Simulation summary

| formula | space group | case | functional | remark | result |
|---|---|---|---|---|---|
| YbAu2 | I4/mmm | Hf substituting for Yb, 1 in 9 | r2SCAN | doubtful | density of states within about 0.4 eV of the Fermi energy 4.522 states/eV per atom |
| hexagonal CaMg$_6$Cu$_6$ | P6/mmm | neutral Ca-on-Mg antisite (CaMg) (14-fold site), supercell size: 39 atoms | PBEsol | - | density of states within about 0.4 eV of the Fermi energy 0.431 states/eV per atom |
| rhombohedral Ca$_3$ZnO | R-3m | Al at the Zn position (AlZn), 1 out of 7 | PBEsol | - | density of states within about 0.4 eV of the Fermi energy 0.612 states/eV per atom |
| δ-hafnium mononitride | - | Rh at the Hf position (RhHf), 1 out of 16 | TASK | - | density of states within about 0.4 eV of the Fermi energy 0.287 states/eV per atom; DOS spin polarization near E$_F$ -4.15 %; net μ$_{spin}$ per cell 2.268 μB; maximum local spin moment 1.622 μB |
| trigonal Hf$_4$Bi$_2$AsP | P-3m1 | - | PBEsol | - | density of states within about 0.4 eV of the Fermi energy 0.286 states/eV per atom |
| cubic MgYScAl | F-43m | Ca at the Y position (CaY), 1 out of 8 | SCAN | - | density of states within about 0.4 eV of the Fermi energy 0.612 states/eV per atom |
| cubic CaAu$_2$In | Fm-3m | Ga at the Au position (GaAu), 1 out of 16 | PBEsol | - | density of states within about 0.4 eV of the Fermi energy 0.375 states/eV per atom |
| orthorhombic Mg$_5$AgZn$_2$ | Fmmm | Al at the Zn position (AlZn), 1 out of 8 | HSEsol | - | density of states within about 0.4 eV of the Fermi energy 0.290 states/eV per atom |
| cubic Fe$_{15}$Pd | Pm-3m | neutral missing Fe atom (VFe) (site 4 of 4), supercell size: 32 atoms | r2SCAN | - | density of states within about 0.4 eV of the Fermi energy 0.647 states/eV per atom; DOS spin polarization near E$_F$ -61.03 %; net μ$_{spin}$ per cell 79.6 μB; maximum local spin moment 2.990 μB |
| trigonal Co$_4$Pd$_3$ | P3m1 | Ir at the Co position (IrCo) (site 2 of 8), dopant: Ir, 4.17% | PBEsol | - | density of states within about 0.4 eV of the Fermi energy 1.058 states/eV per atom; DOS spin polarization near E$_F$ -59.55 %; net μ$_{spin}$ per cell 47.69 μB; maximum local spin moment 1.969 μB |
| cubic MgZrPdAg | F-43m | neutral Ag-on-Zr antisite (AgZr), supercell size: 32 atoms | HSE06 | - | density of states within about 0.4 eV of the Fermi energy 0.524 states/eV per atom |
| Cs2Cd2AsBi | P4mm | Ga substituting for Cd, 1 in 8 | HSE06 | - | density of states within about 0.4 eV of the Fermi energy 0.072 states/eV per atom |
| rhombohedral AgCu$_2$Al$_4$ | R-3m | - | AM05 | - | density of states within about 0.4 eV of the Fermi energy 0.292 states/eV per atom |
| orthorhombic TiP$_4$ | Cmmm | - | HSE06 | - | density of states within about 0.4 eV of the Fermi energy 0.310 states/eV per atom; polycrystalline shear modulus in the Voigt-Reuss-Hill approximation 72.85 GPa; Hill-averaged Young's modulus 179.9 GPa; Poisson's ratio (Voigt–Reuss–Hill average) 0.235; longitudinal sound speed in the polycrystalline material 7.662 km s⁻¹; polycrystalline transverse sound velocity 4.511 km s⁻¹ |
| Ti3B4 | Immm | Br substituting for B (3-fold site), 12.5% Br | LDA | - | density of states within about 0.4 eV of the Fermi energy 0.328 states/eV per atom |
| triclinic AuCuNi$_3$Sn$_2$ | P1 | neutral Sn-on-Au antisite (SnAu), supercell size: 35 atoms | r2SCAN | - | density of states within about 0.4 eV of the Fermi energy 0.620 states/eV per atom |
| TaMnRuGa | F-43m | neutral Ta vacancy, 32-atom cell | PBEsol | - | density of states within about 0.4 eV of the Fermi energy 0.570 states/eV per atom; DOS spin polarization near E$_F$ 24.74 %; net μ$_{spin}$ per cell 11 μB; maximum local spin moment 3.153 μB |
| tetragonal Nb$_2$VW | P4/mmm | neutral missing Nb atom (Va$_\text{Nb}$), supercell size: 32 atoms | HSE06 | not the ground state; doubtful | density of states within about 0.4 eV of the Fermi energy 0.962 states/eV per atom |
| trigonal Rh$_3$Ge$_2$ | P-3m1 | Sn at the Ge position (SnGe), 1 out of 12 | N12 | doubtful | density of states within about 0.4 eV of the Fermi energy 0.332 states/eV per atom |
| rock-salt indium monoselenide | Fm-3m | Lu at the In position (LuIn), 1 out of 16 | r²SCAN-L | - | density of states within about 0.4 eV of the Fermi energy 0.420 states/eV per atom |
| trigonal In$_5$AlN$_4$As$_2$ | P3m1 | Pb at the In position (PbIn) (site 1 of 5), 1 out of 15 | MS0 | - | density of states within about 0.4 eV of the Fermi energy 0.144 states/eV per atom |
| rhombohedral ScAu$_4$Zn$_2$Al | R-3m | neutral missing Sc atom (VSc), supercell size: 32 atoms | SOGGA | - | density of states within about 0.4 eV of the Fermi energy 0.356 states/eV per atom |
| trigonal Al$_4$N$_2$PAs | P3m1 | - | r²SCAN+SOC | - | density of states within about 0.4 eV of the Fermi energy 0.032 states/eV per atom |
| tetragonal La$_2$FeIn$_8$ | P4/mmm | - | HSE06 | not the ground state | density of states within about 0.4 eV of the Fermi energy 0.395 states/eV per atom; DOS spin polarization near E$_F$ -10.00 %; maximum local spin moment 3.094 μB |
| Ba2InGa3 | Fmmm | neutral In vacancy, 24-atom cell | HSE06 | - | density of states within about 0.4 eV of the Fermi energy 0.463 states/eV per atom |
| tetragonal RuIr$_3$ | P4/mmm | Au at the Ir position (AuIr) (next to 8 Ir and 4 Ru), 1 out of 24 | r²SCAN+rVV10 | - | density of states within about 0.4 eV of the Fermi energy 0.883 states/eV per atom |
| hexagonal CaAg$_3$Ga$_2$ | P6/mmm | Si at the Ga position (SiGa), 1 out of 12 | LDA | - | density of states within about 0.4 eV of the Fermi energy 0.404 states/eV per atom |
| rhombohedral Ti$_4$WAl$_2$C$_3$ | R3m | neutral missing Al atom (VAl) (next to 6 Al and 6 Ti), supercell size: 40 atoms | r2SCAN | - | density of states within about 0.4 eV of the Fermi energy 0.424 states/eV per atom |
| cubic RhPtGe | F-43m | Co at the Rh position (CoRh), 1 out of 8 | r2SCAN | - | density of states within about 0.4 eV of the Fermi energy 0.376 states/eV per atom |
| orthorhombic LaGe$_5$ | Immm | Sn at the Ge position (SnGe) (10-fold site), 1 out of 20 | r²SCAN+SOC | - | density of states within about 0.4 eV of the Fermi energy 0.391 states/eV per atom |
| monoclinic Ti$_2$Ag | P2/m | - | r2SCAN | - | density of states within about 0.4 eV of the Fermi energy 0.953 states/eV per atom; DOS spin polarization near E$_F$ 19.59 %; maximum local spin moment 0.975 μB |
| Pd6InSb | P4/mmm | neutral Sb vacancy, 32-atom cell | r2SCAN | - | density of states within about 0.4 eV of the Fermi energy 0.670 states/eV per atom |